Calculated properties

F-covered amorphous HfO2 (6.7 F atoms/nm²), ligand transfer F* + In(CH3)3 → CH3* + InF(CH3)2, which hands CH3 to a top Hf atom (originally bonded to 5 F and 1 O), 1.19 nm² cell by rev-vdW-DF2//r²SCAN+rVV10 (remark: r2SCAN+rVV10 missed its lab check on barriers; a higher saddle may lie on the way; a lower path may exist; one patch of a glass that a learned potential made; the barrier may be largely the molecule's release from another site; the surface is metastable, as it has a lower form) => activation energy E_a, referenced to the adsorbed state 0.71 eV, transition-state energy relative to the separated reactants -0.13 eV, reverse barrier from the adsorbed products 0.14 eV
reaction NiO(dmap)* → Ni(dmap)* + O* on Ni(111), dmap: 1-dimethylamino-2-propoxide by harmonic transition-state theory on rev-vdW-DF2 (remark: this method missed its lab check on barriers) => log10 of the forward rate coefficient in s⁻¹ at 200 °C 9.4, log10 of the forward rate coefficient in s⁻¹ at 300 °C 10.0, log10 of the forward rate coefficient in s⁻¹ at 400 °C 10.4, log10 of the reverse rate constant in s⁻¹ at 300 °C, per site at unit coverages 11.5
adsorbed SiHF on the Ni-terminated (100) surface of δ-Ni2Si (axis convention b < a < c) by rev-vdW-DF2 => Bader charge on the adsorbate (net) 0.20 e, adsorption-induced work function shift Δφ for a surface area of 1.05 nm² per adsorbate 0.25 eV, highest harmonic vibrational frequency of the adsorbate 1515 cm^-1
wurtzite ZnO (P63mc, hexagonal), ruthenium atom occupying a zinc lattice site, charge +3, spin 1/2, about Cs symmetry, nucleus: O with 4 Zn at 1.93 to 1.99 Å, 3.95 Å from the atom with the most spin, mean of 2 alike by HSE => smallest-magnitude principal value of the ¹⁷O hyperfine tensor -1.57 MHz, ¹⁷O HFC principal value A_ii (second largest in magnitude) -1.62 MHz, ¹⁷O principal hyperfine coupling constant (largest in magnitude) -5.36 MHz, core-polarization contribution to the ¹⁷O isotropic hyperfine coupling constant 0.88 MHz